DFT results

Formula  Symmetry  System  Functional  Remark  Result
FeIr₃Zn₂  Cmmm, #65  -  DFT-PBEsol  without LO-TO splitting  ω_max(Γ) 265 cm^-1
In₃Ga₄AsSb₆  Cm, #8  S replacing Sb (S_Sb) (site 1 of 6), substitution level 1/18  DFT (LDA)  doubtful: it includes the strain energy of another functional's geometry  substitution energy E_sub -0.84 eV
Ta2AuAl  P4mm  (110) surface, 10.1 Å film  r2SCAN+SOC  -  workfunction 4.50 eV
HfTiS₂Se₂  Pm, #6  ultrathin sheet, number of layers: 1  DFT (r2SCAN)  doubtful: it includes the strain energy of another functional's geometry  enthalpy of formation -1.52 eV/atom
Al2GeSe  Pmmm  -  DFT (r2SCAN)  -  electronic DOS in a window of about ±0.4 eV centered on the Fermi energy 0.234 states/eV per atom
YbCoIn₅  P4/mmm, #123  neutral In on the Yb site (In_Yb), 28-atom cell, chemical potentials of the pure elements  TM  doubtful: it includes the strain energy of another functional's geometry  formation energy E_f 2.85 eV
CaMgGa₂Al  -  slab cut parallel to the (100) plane, ~11 Å thick, outermost Al replaced by Ge  DFT (r2SCAN)  -  electronic DOS in a window of about ±0.2 eV centered on the Fermi energy 0.380 states/eV per atom
Pd2TeSeO6  Cm  -  rVV10  -  enthalpy of formation -0.76 eV/atom